Computed values

* PoO(TeO3) (Pnma): r2SCAN+rVV10 ρ_calc 7.03 g/cm³, decomposition energy ΔE_d (compound minus competing phases) 13 meV atom⁻¹, cohesion energy 3.85 eV atom⁻¹
* monoclinic La₂ZnHfO₆ (P2₁/c): DFT-HSE06 total magnetic moment per atom 0.00 μB per atom
* Mg4Rh5Hg2 (P4/mmm): DFT-r2SCAN total magnetic moment per atom 0.00 μB per atom
* Ca4P2O (I4/mmm): r2SCAN+rVV10 ρ_calc 2.64 g/cm³, decomposition energy ΔE_d (compound minus competing phases) -42 meV atom⁻¹, cohesion energy 4.62 eV atom⁻¹
* TlTa2S4 (Pmc21): DFT-r2SCAN bulk modulus B 58 GPa
* LiTi2V3O12 (Cmcm): DFT-PBEsol mean atomic volume 12.4 Å³/atom
* triclinic TlCu₁₂In₆Al₅S₂₄ (P1): r2SCANh mean atomic volume 20.1 Å³/atom
* orthorhombic WNiBe (Ama2): DFT-r2SCAN elastic shear modulus 146 GPa, Young's modulus E 370 GPa
* monoclinic MgP₂O₆ (C2/c), non-spin-polarized: DFT-r2SCAN mean atomic volume 11.3 Å³/atom
* orthorhombic InNHBr (Pmn2₁): HSE06+D3 theoretical smallest direct band-gap energy E_g,dir 2.75 eV, theoretical E_gap with SO coupling 2.56 eV, ρ_calc 5.54 g/cm³, decomposition energy ΔE_d (compound minus competing phases) 25 meV atom⁻¹
* tetragonal CuCr₂O₄ (I4₁/amd), ion: O, by: vacancy, directions: 1: r2SCAN+U (on a learned potential's structures, which DFT didn't relax again where its forces were small, with any size correction from that potential's own relaxations) E_m(V_O) along the lowest-barrier path 1.41 eV
* Sr2Ga (Pnma): DFT-r2SCAN mean atomic volume 35.9 Å³/atom
* monoclinic Sc₃Zr₈WN₁₂ (C2/m): DFT-r2SCAN ρ_calc 7.21 g/cm³, cohesion energy 6.99 eV atom⁻¹, N(E_F) 0.333 per eV per atom
* monoclinic Na₈CaZnW₂N₈ (C2): DFT-HSE06 mean atomic volume 14.9 Å³/atom
* monoclinic ordered GeSe₀.₈₇₅S₀.₁₂₅ (Cc): optB86b-vdW interlayer sliding barrier 1.65 meV/Å²
* cubic PtCuBe₄ (F4̄3m), (210) face: DFT-r2SCAN work function φ 4.58 eV
* Fe2Co3NiGaSi (Pmn21): DFT-r2SCAN total magnetic moment per atom 1.42 μB per atom
* cubic HfMn₂₆Co₂₇ (Pm3̄m): DFT-r2SCAN largest atomic magnetic moment 3.10 Bohr magnetons, μ_0M_s 1.98 T, abs((N_↑ − N_↓)/(N_↑ + N_↓)) at E_F 81 %, energy of the lowest non-ferromagnetic order relative to the ferromagnetic state 15 meV per magnetic atom
* tetragonal Cd₂ZnBeTe₄ (I4̄), (001) face: DFT-r2SCAN surface energy 0.44 J/m^2
* orthorhombic Na₂Pd₂Sb (Cmce): r2SCAN+rVV10 bulk modulus B 43 GPa
* monoclinic Bi₁₀MnTe₇ (C2/m): r2SCAN+rVV10 ΔE_f -0.19 eV atom⁻¹
* Fe3GaSe2 (P63/mmc): DFT-r2SCAN (remark: the magnetic order is undecided) total magnetic moment per atom 1.40 μB per atom
* V3Ni4Pt2 (Immm): DFT-r2SCAN elastic shear modulus 98 GPa, Young's modulus E 259 GPa
* double perovskite La₂MgHfO₆: DFT-r2SCAN bulk modulus B 151 GPa
* ZrFe4Al8 (I4/mmm), face: (0 0 1): a learned potential, on slabs that it relaxed and DFT didn't Wulff-averaged surface energy from slabs optimized by a machine learning interatomic potential without DFT relaxation 2.07 J/m^2, surface area share of the dominant form in the equilibrium morphology (slabs relaxed by ML potential, not DFT) 30 %, flatness of the equilibrium crystal shape from slabs relaxed with a machine-learning potential rather than DFT 1, equilibrium crystal shape (ECS) elongation from MLFF-relaxed slabs without DFT relaxation 1, sphericity of the equilibrium crystal shape from slabs relaxed with a machine-learning potential rather than DFT 0.96, A({001})/A_total in the Wulff construction (slabs relaxed by MLIP only, not DFT) 2 %
* tetragonal Mn₉Au₂Al₅ (P4mm), (001) face: DFT-r2SCAN surface energy 1.30 J/m^2
* PbZn(BO3)2 (P21/c): DFT-r2SCAN total magnetic moment per atom 0.00 μB per atom
* Ni2B (Fm-3m), interstitial H: DFT-r2SCAN interstitial hydrogen binding energy -0.58 eV, excess volume of the cell with one added H atom over the pristine cell 2.4 Å³, change in total cell magnetisation on addition of one hydrogen atom 0.00 Bohr magnetons
* half-Heusler ZrPtSn: vdW-DF3-opt2 total magnetic moment per atom 0.00 μB per atom
* triclinic Li₂InGaSi₂Te₂Se₆ (P1): r2SCAN+rVV10 ΔE_f -0.71 eV atom⁻¹
* triclinic Ca₃V₂H₄Si₂O₈ (P1̄): DFT-r2SCAN theoretical electronic band gap 1.15 eV
* monoclinic PrNi₇ (C2/m): DFT-r2SCAN ρ_calc 8.74 g/cm³, decomposition energy ΔE_d (compound minus competing phases) 66 meV atom⁻¹, N(E_F) 0.93 per eV per atom